CuGa₄AlTe₈ [P-42m] by PET-OMat-S (machine-learned potential) → C44 23.46 GPa, Hill-averaged Poisson ratio 0.245, polycrystalline longitudinal sound velocity 3.164 km s⁻¹, transverse acoustic velocity vT in polycrystalline form 1.838 km s⁻¹, Debye temperature derived from elastic moduli 192.8 K